First-principles data

According to ωB97M-V/SMD//B3LYP-D4, the cleavage of the Si–Ge bond by aqueous HF2⁻ in the Si(GeH3)(SiH3)(OH)-GeH3 cluster model of SiGe (explicit solvation by 3 further H2O, 1 mol dm⁻³ etchant, by an associative mechanism) (remark: this method missed its lab check; in ωB97M-V/SMD it lies below a neighboring minimum, so is no barrier from that side) has a free energy of the H-transfer transition state TS3 relative to the isolated reactants at 25 °C of 34.6 kJ mol⁻¹.
According to LC-ωPBE-D3(BJ)/SMD//B3LYP-D4, the aqueous etch step in which water breaks the Si-H bond of Si(SiH3)2(OH)-H (cluster model for silicon) with the aid of NH3 (explicit solvation by 3 further H2O, 1 mol dm⁻³ etchant, by an associative mechanism) (remark: this method missed its lab check; in ωB97M-V/SMD it lies below a neighboring minimum, so is no barrier from that side) has a free energy of the H-transfer transition state TS3 relative to the isolated reactants at 25 °C of 61.7 kJ mol⁻¹.
According to PBE0-D3(BJ)/SMD//B3LYP-D4, the aqueous cleavage of the Ti-O bond of Ti(OH)3-OSi(OH)3 (a cluster model of a silicate of Ti) by HCl (3 further explicit waters, etchant at 1 mol/L, its parts already together, a path on which the metal first binds the new group) (remark: this method missed its lab check; the vibrations don't confirm a saddle; includes the metal's uptake of water; the metal may hold too few waters; forms with a further bridge, which can be much lower, were left out) has a ΔG(separated reactants → Ti-O cleavage TS3) at 25 °C of 11.7 kJ mol⁻¹.
According to PBE0-D3(BJ)/SMD//B3LYP-D4, HF-mediated scission, with H3O⁺ present, of the Ge-Ge σ bond in GeH(GeH3)(OH)-GeH3 in water (cluster model of germanium) (3 additional explicit water molecules, 1 M preassociated etchant, associative pathway) (remark: this method missed its lab check; in ωB97M-V/SMD it lies below a neighboring minimum, so is no barrier from that side) has a free energy of the H-transfer transition state TS3 relative to the isolated reactants at 25 °C of 138.3 kJ mol⁻¹.
According to ωB97M-V/C-PCM//B3LYP-D4, the aqueous cleavage of the Si-N bond of Si(NH2)(OH)2-NHSiH3 (a cluster model of silicon nitride) by HF with HCl (3 further explicit waters, etchant at 1 mol/L, its parts already together, associative path) (remark: this method missed its lab check; no saddle was found, so a constrained structure stands in for it) has a ΔG(separated reactants → Si-N cleavage TS3) at 25 °C of -70.8 kJ mol⁻¹.
At the ωB97M-V/C-PCM//B3LYP-D4 level, the aqueous reaction of HF plus H3O⁺ with BF2-OSi(OH)3 (a cluster representing borosilicate glass) that breaks the B-O bond (3 additional explicit water molecules, 1 M preassociated etchant, associative pathway) (remark: this method missed its lab check; no saddle was found, so a constrained structure stands in for it) shows a ΔG(separated reactants → B-O cleavage TS3) at 25 °C of 46.1 kJ mol⁻¹.